With DFT-r2SCAN, we obtain for Al5 Ba2 Ca3 Sn1 (P-6m2, #187) a volume of 28.1 Å³ per atom.
With DFT-r2SCAN, we obtain for In4 Pd2 Y3 (P-6, #174) a states at the Fermi level per eV per atom of its element (Y 4d) of 0.55, a states at the Fermi level per eV per atom of its element (Pd 4d) of 0.10, a states at the Fermi level per eV per atom of its element (In 5s) of 0.022 and a states at the Fermi level per eV per atom of its element (In 5p) of 0.26.
Calculations on Hf1 Ru4 Y3 (P4/mmm, #123) with DFT-r2SCAN yield an interband ε2 (3 eV) of 11 and an interband ε2 (5 eV) of 11.
Calculations on Al8 Zn1 (I4/mmm, #139) with DFT-r2SCAN yield a states at the Fermi level per eV per atom of its element (Zn 3d) of 0.018 and a states at the Fermi level per eV per atom of its element (Al 3p) of 0.23.
With DFT-r2SCAN, we obtain for Si1 Ti1 Y1 (Pnma, #62) a site moments (Y) of 0.18 μB, a site moments (Ti) of 1.02 μB and a site moments (Si) of -0.06 μB.
Calculations on La2 Mn1 O6 (C2/c, #15) with DFT-HSE06 yield a calculated band gap of 1.88 eV.
With DFT-r2SCAN, we obtain for VFe2Rh (P4/mmm) an absorption of a small sphere in water (400 to 700 nm) of 7.9 μm²/μm³ and an absorption of a small sphere in water (700 to 1350 nm) of 3.5 μm²/μm³.
With DFT-r2SCAN, we obtain for Ca1 Ir1 O6 Zn2 (C2/c, #15) an electron mass (at 23° from c) of 2.3 m_e, an electron mass (along b) of 3.9 m_e and an electron mass (at 2° from [101]) of 4.9 m_e.
With r2SCAN+U, we obtain for Fe4 O9 Ta2 (Cc, #9) a nearest neighbours (Ta–O) of 1.88 Å and a nearest neighbours (Fe–O) of 2.00 Å.
Calculations on Ag1 Ca1 Cu1 Ga2 (I-4m2, #119) with DFT-r2SCAN yield a unscreened plasma energy of free electrons of 6.64 eV, a least unscreened plasma energy over polarisations of 6.36 eV, a lowest plasmon of 12.38 eV, a plasmonic quality −ε1/ε2 at 633 nm of 1.2, a sunlight absorbed by an opaque piece of 28 % and a daylight through a 10 nm film of 39 %.
With r2SCAN+rVV10 shifted to the HSE06 gap, we obtain for Ag2S3 (Fdd2) a refractive index at long wavelengths of 2.59, an electronic permittivity of 6.71, a refractive index at 589 nm of 2.88, a birefringence at long wavelengths of 0.401, a birefringence at 589 nm of 0.525 and an onset of direct absorption at 1 per μm of 1.78 eV.
Calculations on Ge2 Si1 Ti6 (P-62m, #189) with DFT-r2SCAN yield a width of hyperbolic range of 0.00 eV and a mean interband ε2 from 800 to 2500 nm of 37.